Computed values

Calculations on transport of a substitutional Ge atom with an accompanying vacancy on the Al sublattice along the Σ3 (112)[1-10] symmetric tilt grain boundary of CsCl-prototype IrAl with RPBE (remark: not checked against measurements) yield a ΔE_m ([1-10]) of 2.22 eV, a ΔE_m ([11-1]) of 2.73 eV, a lowest activation energy for migration along the boundary minus that in the bulk of -0.09 eV and a migration barrier in the easiest direction minus the bulk's, plus the segregation energy of -0.34 eV. Calculations on a neutral Ga atom on Si's site in H/Si(001)-(2×1) surface subjected to −3.0% in-plane biaxial strain (simulation cell of area 2.22 nm²) with rev-vdW-DF2//r2SCAN+rVV10 (remark: r2SCAN+rVV10 missed its lab check) yield a sixth-layer segregation energy relative to the ninth layer, negative if favourable of 0 eV and a segregation energy from the ninth atomic layer to the top atomic layer, with that site's H gone to the gas as ½ H2 (negative if favourable) of -0.05 eV. With r2SCAN+rVV10 with HSE06 band edges, we obtain for interstitial B in ordered Mg0.75Cd0.25Te in P-43m (chemically ordered alloy, growth conditions giving the lowest formation energy, Δμ(B) = 0 eV with respect to elemental B) (remark: a lower state may be missing; an unsure finite-size correction; not checked against measurements) a defect formation energy ΔH_D,q (q = +3, E_F = E_V) of 1.27 eV. Calculations on (Ga, V) co-doped monoclinic ZrO2 (P21/c) with 3.12% Ga and 3.12% V on the cation sites (zero external stress, random alloy modelled by one Zr30GaVO64 SQS) with r2SCAN+rVV10 yield a mean Bader net atomic charge on gallium of 2.03 e, a mean Bader net atomic charge on zirconium of 2.68 e, a mean Bader net atomic charge on vanadium of 2.36 e and a mean Bader net atomic charge on oxygen of -1.33 e. With DD-PBE0 on HSE06 geometries, we obtain for Al on Hf's site next to La on Hf's site in HfZrO4 in Pc (polar orthorhombic phase, Hf and Zr in alternate (001) planes, charge -1, spin 1/2, about C1 symmetry, nucleus: La with 8 O at 2.21 to 2.95 Å, part of the defect, 2.6 Å from the atom with the most spin) (remark: this charge is never the stable one; the isotropic part lacks core polarization) an isotropic HFCC for lanthanum-139 of 35.3 MHz and a lanthanum-139 axial hyperfine parameter b (with A∥ = a + 2b) of 16.2 MHz. Calculations on the TaF5 adsorption complex on fully NH-terminated TiN(111), the NH sitting in the following N layer positions (coverage 1.08 × 10¹⁴ cm⁻², molecular state) with r2SCAN+rVV10 (remark: not checked against measurements; an idealized termination; counts from the monomer, though the vapour can be largely dimers) yield an adsorbate binding energy E_b (more negative = stronger binding) of -1.39 eV. With PBEsol, we obtain for the band of the bend of OH bonded to Al (mixed with the Al-O stretch of OH bonded to Al; motion of the slab's own bonds; the higher in wavenumber of 2 such; one mode per cell) at the reacting site before the step O-H* + HfCl4 → O-HfCl3* + HCl on amorphous Al2O3 surface model (OH coverage = 7.2 nm⁻²) (simulation cell of 1.1 nm²) (remark: such values missed their lab check in r2SCAN+rVV10; one small patch, and a learned potential made the glass; other bonds also changed, which the equation doesn't show) a band position (harmonic approximation) of 727 cm-1. Calculations on the surface reaction H2O_ads → OH_ads + H_ads on Ru(0001) with 2.9 × 10¹⁴ cm⁻² of preadsorbed CH2CHCH2 (A = 1.02 nm²) with rev-vdW-DF2 yield a stretched O-H bond length in the TS geometry (bond breaking) of 1.42 Å, a magnitude of the imaginary frequency at the transition state in the rigid-slab approximation of 1145 cm-1, a net Bader charge of the adsorbate at the transition state of -0.41 e and a change in forward activation energy on including zero-point energy of -0.20 eV. With DD-RSH-CAM, we obtain for Cr on Al's site in Al2SbAs in P-4m2 (an ordered alloy) (remark: this method missed its lab check) a maximum stable charge state of 0.00 e and a lowest stable net charge of -1 e. With rev-vdW-DF2, we obtain for O-precovered Mo(321) (16.2 O per nm²) with adsorbed C6H6 (A = 1.11 nm²) (remark: this method missed its lab check on clean surfaces) an adsorption energy ΔE_ads (exothermic negative) of -0.63 eV. With ωB97M-V without VV10//ωB97X-D3(BJ), we obtain for gaseous NbF5(PMe3) (name: pentafluoro(trimethylphosphine)niobium) (remark: not checked against measurements) an electronic contribution to the mean static polarizability of 15.7 Å³. With r2SCAN, we obtain for an H atom (neighbours Zn at 1.67 Å (which has 3 O), In at 1.90 Å (3 O); nearest O at 2.52 and 2.60 Å) at an O vacancy with one H 2.4 Å away (charge -1; as H on metal; the missing O was bonded to 2 In, 1 Ga and 1 Zn; the metals nearest to the vacant site are In at 1.7 Å, Ga at 1.9 Å, Zn at 2.3 Å, In at 2.6 Å and Zn at 3.4 Å) in amorphous In-Ga-Zn oxide (In:Ga:Zn = 1:3:6) (remark: such values missed their lab check, which had only other elements; a learned potential made the glass; it may ionize in a larger cell; metals trap two of the electrons, and in HSE06 such forms are almost never as stable as charge +1) a ²H quadrupolar coupling constant (C_Q) of 0.068 MHz and a quadrupolar asymmetry parameter η_Q of 0.19. Calculations on C on S's site in 2H-WS2 in P63/mmc (2H polytype, at the measured lattice, charge -2, C3v symmetry, atom: the defect's C, with 3 W as neighbours) with r2SCAN yield a largest principal self-force constant with all other atoms frozen of 17.9 eV/Å², an intermediate principal value of the onsite force-constant tensor Φ_ii (all other atoms clamped) of 17.3 eV/Å² and a self-force constant along the softest principal axis with the rest of the lattice frozen of 16.0 eV/Å². With r2SCAN+rVV10, we obtain for the etch step (*Si)Si(OH)3 + H2O(g) → *SiH + Si(OH)4(g) (H2O breaking the last Si-Si back bond; once the site has reacted with 2 H2O) on Si(110) surface with each topmost Si atom bonded to one H atom (in-plane cell area of 1.25 nm²) a Si-O distance at the transition state (a bond that the reaction forms) of 1.88 Å, a Si-H distance at the transition state (a bond that the reaction forms) of 3.48 Å, an oxygen–hydrogen separation in the transition state for the bond that breaks of 0.98 Å and a scissile Si–Si bond length in the transition-state geometry of 3.02 Å. Calculations on an O atom (bonded to 1 In and 3 Ga at 1.90 to 2.24 Å) in non-crystalline In-Ga oxide of metal composition In:Ga = 1:2 (sample 3, generated by quenching, no defect introduced) with LAK on r2SCAN geometries (remark: such values missed their lab check; a learned potential made the glass) yield an oxygen-17 quadrupolar coupling C_Q of 1.50 MHz. With LC-ωPBE-D3(BJ)/SMD//B3LYP-D4, we obtain for the aqueous cleavage of the Sc-O bond of ScCl2(H2O)-OSc(OH)2(H2O) (a cluster model of Sc2O3) by OH⁻ (3 further explicit waters, etchant at 1 mol/L, hydrolysis) (remark: this method missed its lab check; the change with temperature is unreliable; the metal has fewer neighbors than in many solids, so may react far more easily than its film; the metal may hold too few waters; ωB97M-V's barriers on metals are below measured ones; forms with a further bridge, which can be much lower, were left out) a log10 of the Eyring rate constant per bond (s⁻¹) at 80 °C and 1 M etchant of 5.2. With PBEsol ΔSCF on r2SCAN+rVV10 geometries, we obtain for a Cl atom (bonded to Al, and to Ta of the surface) of intact adsorbed AlMe2Cl on bare, distorted (100) surface of cubic TaN (adsorbate coverage of 0.65 per nm²) (remark: not checked against measurements; the thin slab distorts; the surface is metastable, as it has a lower form; the slab is probably too thin, so it may be 0.4 eV off) a core-level Cl 2p3/2 binding-energy shift (relative to Cl bonded to Al in gaseous AlMe2Cl, after adding the adsorbate-free surface's work function) of -1.73 eV. With PBEsol ΔSCF on r2SCAN+rVV10 geometries, we obtain for a C atom (in C6H18HfN3; bonded to 3 H and N; C-N 1.47 Å; one of 5 alike) of the adsorbed product of the step Hf(NMe2)4 → Hf(NMe2)3* + NMe2* on clean Rh(111) surface (adsorbate coverage of 1.01 per nm²) (remark: not checked against measurements; the product may have lower forms) a core-level C 1s binding-energy shift (relative to C bonded to 3 H and N in gaseous Hf(NMe2)4, a mean over 8 such atoms, after adding the adsorbate-free surface's work function) of -0.36 eV. With RPBE, we obtain for Cu at the Ir(111)/TiN(001) coincidence interface (one solute per 1.02 nm² of interface, lattice-matched at 16:11 surface cells with a 4.3° twist, mismatch strain of 3.6% and 0.3% taken up by TiN) (remark: the same calculation in r2SCAN missed its lab check; an idealized interface, with no sites tried inside the TiN) a solute-induced change in the work of separation per solute atom in the Rice-Wang model, solute on the Ir side after fracture (negative = embrittling) of -0.03 eV. Calculations on the reaction La(CH3CN)* + CH3CN(g) → La(CH3CN)2* at a top La atom (originally bonded to 9 F) on LaF3 surface with (0001) orientation (cell area 1.33 nm²) with rev-vdW-DF2//r2SCAN+rVV10 (remark: not checked against measurements; a state may be metastable) yield a ΔE_uptake of the ligand of -0.01 eV. With ωB97X-D3(BJ), we obtain for the gas-phase protonolysis TS for WH2Br3 + H2 → WH3Br2 + HBr (via the spin-doublet route) a magnitude of the imaginary vibrational frequency of 499 cm-1, a sum of Hirshfeld atomic charges Σq over the fragment from reactant 1 of -0.05 e and a sum of atomic spin populations over the first reactant of 1.01. Calculations on (Y, Mo) co-doped monoclinic HfO2 (P21/c) with 6.25% Y and 3.12% Mo on the cation sites (zero external stress, random alloy modelled by one Hf29Y2MoO64 SQS) with LDA (remark: not checked against measurements) yield a shortest cell edge in the pseudocubic setting of 5.061 Å, an intermediate pseudocubic lattice constant of 5.154 Å and a largest of the three pseudocubic cell lengths of 5.222 Å. With PBEsol on r2SCAN geometries, we obtain for interstitial Re in amorphous Ru70Ta30 (inserted into the largest voids, then relaxed, average over sites) (remark: the same calculation in r2SCAN missed its lab check; a learned potential made the glass; single hops understate the barrier to diffusion) a lowest single-hop migration barrier of 1.66 eV. Calculations on an O atom (bonded to 1 In and 2 Ga; 3.48 Å from the defect) at interstitial H (charge -1; as a hydroxyl; nearest metals Ga at 2.3 Å, Ga at 2.4 Å, Ga at 2.6 Å, Ga at 2.7 Å and Ga at 2.8 Å) in amorphous oxide with a metal composition of In:Ga:Zn = 1:4:1 with r2SCAN (remark: not checked against measurements; a learned potential made the glass; metals trap two of the electrons, and in HSE06 such forms are almost never as stable as charge +1; includes a lasting rearrangement of the glass; without the cell's charged background, about 0.2 eV higher per unit of positive charge; with the core hole its sign may differ) yield an O 1s binding energy shift in the initial-state approximation, relative to the O mean in the pristine film of 0.23 eV and an initial-state chemical shift of the O 1s XPS binding energy from the same atom's defect-free value of 0.03 eV.